Computed values

## Fe-Co-Ni compound Fe3CoNi8 (Cmmm), point defect V_{Ni}[0] (site 2 of 3), 24 atoms/cell
LDA results
density of electronic states g(E) within roughly 0.4 eV on either side of the Fermi level: 0.834 states/eV per atom
degree of spin polarisation around EF: -58.23 %
M_tot per cell: 30.52 μB
highest spin moment of any atom: 3.054 μB